First-principles data

When Pd on the Au site (Pd_Au) (12-fold site) in Au4AgCu2 in Pbam (1 in 16) is calculated with MS-PBEl, the density of states within about 0.4 eV of the Fermi energy is 0.321 states/eV per atom. We ran PBEsol on the (100) surface plane of Zn2SnSiAs4 in I-42m (8.5 Å film) and found that its surface energy per unit area is 0.83 J/m^2. We ran r2SCAN-L on PbAlO3 in Pm-3m and found that its density of states within about 0.4 eV of the Fermi energy is 0.626 states/eV per atom. We ran PET-OMAD-S (machine-learned potential) on Ca4GeTe5 in I4 and found that its volume is 30.4 Å^3/atom. When Sc4Rh2PtGa in R-3m is calculated with PBEsol, the density of states within about 0.4 eV of the Fermi energy is 0.563 states/eV per atom. When the (11-20) surface plane of Y4RuCu2Zn in R-3m (9.7 Å film) is calculated with r2SCAN, the mean nearest-neighbour (NN) spacing is 2.816 angstrom, the vertical distance between the film's topmost and bottommost nuclei is 7.639 angstrom and the shortest interatomic contact is 2.723 angstrom. When the (100) surface plane of NbNi2Al5 in I4/mmm (7.9 Å film) is calculated with r2SCAN, the mean nearest-neighbour (NN) spacing is 2.467 angstrom, the vertical distance between the film's topmost and bottommost nuclei is 6.083 angstrom and the shortest interatomic contact is 2.320 angstrom. When P on the O site (P_O) (site 3 of 5) in BaTiO3 in C2221 (1 in 18) is calculated with HSE06, the computed largest E_g near the Fermi energy is 0.750 eV and the computed ε(lowest unoccupied) − ε(highest occupied) is 0.000 eV. In experiments on undoped BaTiO3 (tetragonal, P4mm), the band gap is 3.3 eV. When Ni3PtPd3Al in C2/c is calculated with SevenNet-l3i5 (machine-learned potential), the formation energy per atom is -0.24 eV per atom. We ran rVV10 on Pd on the Ge site (Pd_Ge) in GeSb2Te4 in R3m (1 in 7) and found that its substitutional energy is 0.54 eV. When MgScAu2Si2 in P-6m2 is calculated with r2SCAN, the a is 4.189 angstrom and the cell parameter along the c axis is 6.901 angstrom. We ran r2SCAN on Fe2Sn13 in P-1 and found that its density of states within about 0.4 eV of the Fermi energy is 0.469 states/eV per atom. We ran LDA on a sheet of Ni3GaTe2 in P63/mmc (1 layer) and found that its density of states within about 0.2 eV of the Fermi energy is 0.622 states/eV per atom. When the (11-20) surface plane of HgSbAs in P3m1 (9.9 Å film) is calculated with r2SCAN, the electron affinity is 3.96 eV. When a neutral Ti monovacancy (V_Ti) in TiTaNi2Si2 in Amm2 (24-atom cell, from the pure elements) is calculated with PBEsol, the energy of formation is 2.93 eV. When the (010) surface plane of AgCd2GaSe4 in Cm (4.2 Å film) is calculated with r2SCAN, the surface energy per unit area is 0.25 J/m^2. When Nb3VO10 in P1 is calculated with r2SCAN (remark: doubtful: the cell and its end members may not have kept one structure), the enthalpy of mixing ΔH_mix from the C2/m end members Nb2O5 and V2O5 is 18.40 meV/atom. We ran vdW-DF2 on a neutral Al monovacancy (V_Al) in InAlPAs in I212121 (32-atom cell, from the pure elements) (remark: doubtful: it includes the strain energy of another functional's geometry) and found that its energy of formation is 3.78 eV. We ran MS0 on a (101)-oriented slab of LaRu2Sb2 (about 8 Å thick (on the ordered crystal's own axes), with P for the outermost Sb) and found that its vacuum work function is 4.36 eV. When the (101) surface plane of Y4Sc3 in I4/mmm (13.6 Å film) is calculated with PBEsol, the surface energy per unit area is 1.19 J/m^2. We ran r2SCAN on Ge on the Al site (Ge_Al) (site 2 of 6) in Re4Al11 in P-1 (4.55% Ge) and found that its a is 5.106 angstrom, its b is 5.185 angstrom, its cell parameter along the c axis is 8.942 angstrom, its average of the 11 shortest interatomic distances from the doping site is 2.796 angstrom and its relative change in volume per atom is -0.080 %. When a sheet of NbSe2Cl2 in P-1 (1 layer) is calculated with HSE06+D3, the cleavage energy E_cl is 0.20 J/m^2. When In substituting for Ga (site 3 of 5) in Ga7BAs4Sb4 in Amm2 (1 in 14) is calculated with PBEsol, the substitutional energy is 0.35 eV. We ran PBEsol on CsYbI3 in Pnma and found that its formation energy per atom is -1.72 eV per atom. We ran LDA on Bi on the Te site (Bi_Te) (next to 2 Cd and 2 Zn) in CdZn3Te4 in P-4m2 (1 in 16) (remark: doubtful: it includes the strain energy of another functional's geometry) and found that its substitutional energy is 1.62 eV. We ran PET-OMat-S (machine-learned potential) on Mo on the Fe site (Mo_Fe) (next to 4 Fe, 3 Ni and 5 Pt) in Fe5Pt4Ni4 in P-1 (1 in 10) and found that its substitutional energy is 0.22 eV. When Nb2Co3Cu in Ama2 is calculated with vdW-DF2, the density of states within about 0.4 eV of the Fermi energy is 1.557 states/eV per atom, the spin polarisation near the Fermi level is -4.98 % and the largest single-site spin moment (m_max) is 0.480 μB. We ran LDA on the (110) surface plane of Ta4NbW in P4/mmm (4.6 Å film) and found that its vacuum work function is 4.80 eV. When the (10-10) surface plane of CdO in P63/mmc (10.0 Å film) is calculated with r2SCAN, the electron affinity is 4.69 eV. When the (110) surface plane of Co2AlSi in P4/mmm (11.4 Å film) is calculated with r2SCAN, the surface energy per unit area is 2.07 J/m^2. We ran HSE06 on Pb4MgS3Se2 in I4mm and found that its a is 4.212 angstrom, its cell parameter along the c axis is 29.73 angstrom, its D_calc is 6.974 g/cm³, its mean nearest-neighbour (NN) spacing is 2.740 angstrom and its nearest-neighbor distance averaged over S atoms is 2.694 angstrom. We ran PBEsol on a neutral Zn vacancy in BaRh2Zn in R3m (32-atom cell) and found that its density of states within about 0.4 eV of the Fermi energy is 0.910 states/eV per atom.